First-principles data

| crystal | symmetry | theory | result |
|---|---|---|---|
| monoclinic Na<sub>6</sub>Bi<sub>2</sub>Mg<sub>2</sub>HgCdO<sub>12</sub> | P2 | DFT-r2SCAN | incompressibility 92 GPa |
| monoclinic NaCaTiTaO<sub>6</sub> | P2<sub>1</sub> | DFT-r2SCAN | crystal binding energy relative to isolated atoms 6.44 eV/atom |
| cubic TiOs<sub>2</sub>Zn | Fm-3m | DFT-r2SCAN | cell volume per atom 14.1 Å^3/atom |
| tetragonal V<sub>7</sub>Fe<sub>17</sub>Ga<sub>4</sub>Al<sub>4</sub> | I4mm | DFT-r2SCAN | G-modulus 74 GPa; E-modulus 187 GPa |